Sc2AsO (space group R-3m) by HISS => average DOS within approximately ±0.4 eV of the Fermi level 0.303 states/eV per atom
Pt2Sn3 (space group P63/mmc), Pt-site Fe (Fe_Pt), Fe doping level: 25% by optB86b-vdW => average DOS within approximately ±0.4 eV of the Fermi level 0.538 states/eV per atom, spin polarisation of the electronic states near the Fermi level -31.88 %, net μ_spin per cell 0.962 Bohr magnetons, maximum spin magnetic moment on a single atom 1.143 Bohr magnetons
LaSc5Al4 (space group P4/mmm), La-site Ba (Ba_La), 1 in every 4 substituted by vdW-DF3-opt1 => average DOS within approximately ±0.4 eV of the Fermi level 0.724 states/eV per atom
CaSc4Pd5 (1 1 0) (space group P4/mmm), 4.7-Å-thick slab by DFT-HSE06 => average DOS within approximately ±0.2 eV of the Fermi level 0.472 states/eV per atom
YIr2P2, (100)-oriented slab, thickness: approx. 8 Å, indexing: ordered cell by N12 => work function φ 3.94 eV
CaIn2SnO6 (space group R3), neutral Ca self-interstitial (Ca_i), 30-atom supercell, elemental reference states by DFT-HSE06 (remark: doubtful: it includes the strain energy of another functional's geometry) => formation energy E_f 0.69 eV
NiTaO4 (1 1 0) (space group I41md), 7.0-Å-thick slab by DFT-r2SCAN => net magnetic moment μ 0.17 μB per atom
Rh2Cu3Ni3Pd4 (space group I4/mmm) by BEEF-vdW => net magnetic moment μ 0.36 μB per atom